1. MeSO3H adsorbed on β-Si3N4(0001) with 6.0 NH2 and 6.0 NH per nm², associative (non-dissociative) adsorption at 0.67 nm⁻²: ωB97M-V//r2SCAN+rVV10 (remark: not checked against measurements; at best metastable, as a reacted form is lower in r2SCAN+rVV10) adsorption energy E_ads (negative = exothermic) -0.55 eV
2. NMe3 adsorbed on bare Ir(111), associative (non-dissociative) adsorption at 0.98 nm⁻²: r2SCAN+rVV10 (remark: this method missed its lab check) adsorption energy E_ads (negative = exothermic) -1.63 eV
3. AlCpCl2 adsorbed on Al/Ni-terminated NiAl(110): RPBE//rev-vdW-DF2 (remark: the same calculation in rev-vdW-DF2 missed its lab check) E_ads (negative if bound) -0.31 eV, ΔEf [Al(s), CH4(g), HCl(g), H2(g) reference] 4.12 eV
4. CO* on O-precovered Ru(10-15), 14.8 O nm⁻², surface cell area 1.35 nm²: optB88-vdW//rev-vdW-DF2 (remark: the same calculation in rev-vdW-DF2 missed its lab check on clean surfaces; the search may have missed a lower arrangement of the layer) E_ads (negative if bound) -1.20 eV, change in adsorption energy relative to the clean surface (positive = weaker binding) 0.83 eV
5. surface-bound HCN on IrSi (011) in the b < a < c axis setting, Si-terminated: r2SCAN+rVV10//rev-vdW-DF2 (remark: the same calculation in rev-vdW-DF2 missed its lab check) E_ads (negative if bound) -1.57 eV, reaction energy to form it from the gases CH4, NH3 and H2 2.02 eV
6. BCl3 adsorbed on bare AlN(10-10), coverage 1.08 per nm², intact: RPBE-D3//r2SCAN+rVV10 (remark: not checked against measurements; at best metastable, as a reacted form is lower in r2SCAN+rVV10) adsorption energy E_ads (negative = exothermic) -0.59 eV
7. HCOOH/Ta(110), clean surface, associative (non-dissociative) adsorption at 0.81 nm⁻²: r2SCAN+rVV10 (remark: this method missed its lab check) adsorption energy E_ads (negative = exothermic) -2.71 eV
8. CO2 adsorbed on N/Ti-terminated TiN(100): r2SCAN+rVV10//rev-vdW-DF2 (remark: the same calculation in rev-vdW-DF2 missed its lab check) E_ads (negative if bound) -1.15 eV, reaction energy to form it from the gases H2O, CH4 and H2 1.18 eV
9. O2 adsorbed on W(110): optB88-vdW//rev-vdW-DF2 (remark: the same calculation in rev-vdW-DF2 missed its lab check; some starts fell apart, so it may be short-lived) E_ads (negative if bound) -1.65 eV, E_form using H2O gas and H2 gas as references 3.12 eV
10. HCl(ads) on dehydrated amorphous SiO2, 1.4 free OH per 100 Å², strained Si exposed, associative (non-dissociative) adsorption at 0.69 nm⁻²: RPBE-D3//r2SCAN+rVV10 (remark: the same calculation in r2SCAN+rVV10 missed its lab check; one small patch, and a learned potential made the glass; the surface is metastable, as it has a lower form) adsorption energy E_ads (negative = exothermic) -0.36 eV
11. benzene adsorbed on hydroxylated monoclinic HfO2(-111), with 2.3 terminal OH and 2.3 bridging OH per nm², associative (non-dissociative) adsorption at 0.76 nm⁻²: HSE06-D3//r2SCAN+rVV10 (remark: not checked against measurements) adsorption energy E_ads (negative = exothermic) -0.82 eV
12. H2S adsorbed on bare ZrN(100), coverage 0.73 per nm², intact: RPBE (remark: the same calculation in r2SCAN+rVV10 missed its lab check; the program warned about an electronic state; at best metastable, as a reacted form is lower in r2SCAN+rVV10) adsorption energy E_ads (negative = exothermic) -0.18 eV